Calculated properties

Crystal; Symmetry; Case; Functional; Result
YSc2In2N5; R-3m; +1% (11-20) biaxial strain, out-of-plane dimension fixed; GGA-PBE; calculated E_gap 1.3 eV
TaMoS4; P-6m2; -; LDA; N(E) within ~0.2 eV of E_F 0.396 states/eV per atom